Calculated properties

r2SCAN meta-GGA predicts that CdPb₃Cu₂O₆ in P4mm has a density of electronic states g(E) within roughly 0.4 eV on either side of the Fermi level of 0.227 states/eV per atom and a degree of spin polarisation around EF of -8.38 %.

GGA-PBE predicts that Ge₂C in P3m1 has a density of electronic states g(E) within roughly 0.4 eV on either side of the Fermi level of 0.279 states/eV per atom.

GGA-PBEsol gives La₄C₂N₅ in C2/m (keeping the La₄B₂N₅ lattice) a density of electronic states g(E) within roughly 0.4 eV on either side of the Fermi level of 0.289 states/eV per atom.

GGA-PBEsol predicts that Ti10Ge5Si in Amm2 has a density of electronic states g(E) within roughly 0.4 eV on either side of the Fermi level of 0.722 states/eV per atom.

DFT-LDA gives Hf₂WVO₈ in Cmmm (-1% (100) biaxial strain) a density of electronic states g(E) within roughly 0.4 eV on either side of the Fermi level of 0.513 states/eV per atom, a degree of spin polarisation around EF of 47.95 % and a largest single-site spin moment (m_max) of 2.172 μB.

r2SCAN meta-GGA predicts that HfWSe₅ in Pmn2₁ (under an applied pressure of 2.5 GPa) has a density of electronic states g(E) within roughly 0.4 eV on either side of the Fermi level of 0.402 states/eV per atom.

GGA-PBE predicts that V₂TaMoO₈ in Cmmm has a density of electronic states g(E) within roughly 0.4 eV on either side of the Fermi level of 0.477 states/eV per atom, a degree of spin polarisation around EF of 73.69 % and a largest single-site spin moment (m_max) of 1.524 μB.

DFT-LDA predicts that TaW in R-3m has a density of electronic states g(E) within roughly 0.4 eV on either side of the Fermi level of 0.716 states/eV per atom.

optB88-vdW predicts that ordered Sb₂Se₀.₅S₀.₅ in P3̄m1 (keeping the Bi₄SeS lattice) (remark: doubtful) has a density of electronic states g(E) within roughly 0.4 eV on either side of the Fermi level of 0.482 states/eV per atom.

GGA-PBE predicts that Ti₅HfCN₅ in Cm (uniaxial [100] strain of +1%, laterally clamped) has a density of electronic states g(E) within roughly 0.4 eV on either side of the Fermi level of 0.369 states/eV per atom, a total energy per atom referenced to zero strain of 1.509 meV per atom and a uniaxial stress σ (positive in tension) of 4.979 GPa.

PBE+D3(BJ) gives Ge4S5Se3 in P1 (at 4 GPa) (remark: doubtful) a density of electronic states g(E) within roughly 0.4 eV on either side of the Fermi level of 0.181 states/eV per atom.

BLYP gives ZrRu₆Si₆ in P6/mmm (keeping the ZrCo₆Si₆ lattice) a density of electronic states g(E) within roughly 0.4 eV on either side of the Fermi level of 0.764 states/eV per atom.

GGA-PBEsol predicts that La₂CoO₄ in Cmce (initial space group Cmce) (remark: doubtful) has a density of electronic states g(E) within roughly 0.4 eV on either side of the Fermi level of 0.300 states/eV per atom and a degree of spin polarisation around EF of -52.54 %.

DFT-LDA predicts that CaMgCo₂Al₈ in Cmmm ((001) biaxial strain, ε∥ = +2%, ε⊥ = 0) has a density of electronic states g(E) within roughly 0.4 eV on either side of the Fermi level of 0.286 states/eV per atom, a total energy per atom referenced to zero strain of 7.725 meV per atom and a mean in-plane normal stress in the tension-positive convention of 3.486 GPa.

GGA-PBE gives ordered Hf₀.₅Zr₀.₅N in C2/m (C2/m atomic arrangement with 58% mixed pairs) a density of electronic states g(E) within roughly 0.4 eV on either side of the Fermi level of 0.320 states/eV per atom and an energy per atom referenced to the C2/m-ordered phase with 50% unlike pairs of -0.488 meV per atom.

PBE+rVV10L predicts that Hf₄AgZnAl₆ in C2/m (+1.5% shear deformation between [010] and [100]) has a density of electronic states g(E) within roughly 0.4 eV on either side of the Fermi level of 0.559 states/eV per atom.

GGA-PBE gives ordered Hf₀.₃₇₅Ti₀.₆₂₅Si in Pm ((001) biaxial strain, ε∥ = +1.5%, ε⊥ = 0) (remark: doubtful: the average over energy may be far from the value at the Fermi level itself, and can even change the other way) a density of electronic states g(E) within roughly 0.4 eV on either side of the Fermi level of 0.412 states/eV per atom.

GGA-PBEsol predicts that AgCu3As4S4 in Pm has a density of electronic states g(E) within roughly 0.4 eV on either side of the Fermi level of 0.109 states/eV per atom.

r2SCAN meta-GGA gives Ru₄Pt₂NiAl₇ in P4mm a density of electronic states g(E) within roughly 0.4 eV on either side of the Fermi level of 0.417 states/eV per atom.

LDA (VWN) predicts that HfV₂TaN₄ in P3m1 has a density of electronic states g(E) within roughly 0.4 eV on either side of the Fermi level of 0.406 states/eV per atom.

GGA-PBEsol gives IrAl₅ in R3̄c (-1.6% (0001) biaxial strain) a density of electronic states g(E) within roughly 0.4 eV on either side of the Fermi level of 0.382 states/eV per atom, a total energy per atom referenced to zero strain of 6.627 meV per atom and a mean in-plane normal stress in the tension-positive convention of -4.641 GPa.

GGA-PBEsol predicts that HfTaSi in Pnma has a density of electronic states g(E) within roughly 0.4 eV on either side of the Fermi level of 0.504 states/eV per atom.

In experiments on MnHg (Pm-3m), the ordered moment is 3.7 μB (powder, for Mn, neutron diffraction). revTPSS gives CsCl-type MnHg in Pm3̄m a density of electronic states g(E) within roughly 0.4 eV on either side of the Fermi level of 0.549 states/eV per atom and a largest single-site spin moment (m_max) of 3.877 μB.

r2SCAN meta-GGA gives Ta₃C₂Si in P6₃/mmc a density of electronic states g(E) within roughly 0.4 eV on either side of the Fermi level of 0.436 states/eV per atom.